Simulation summary

When BaO(100) on a SrMoO4(001) substrate is calculated with r²SCAN+rVV10, the ideal work of separation is 0.751 J m⁻², the minimum atom–atom distance between film and substrate is 2.54 Å and the dipole potential step across the interface is -1.74 eV. When Fddd Sc2S3(001) on Fddd Sc2Se3(001) is calculated with r²SCAN+rVV10, the ideal work of separation is 1.31 J m⁻², the minimum atom–atom distance between film and substrate is 2.62 Å and the dipole potential step across the interface is -0.325 eV.